DFT-r2SCAN gives the (111) surface of SrGeSe2 (Pmc21) a surface energy of 0.4 J/m2.
DFT-PBEsol predicts that Sc3Bi2S (Immm, orthorhombic) has a magnetic moment of 0.0 Bohr magnetons per atom.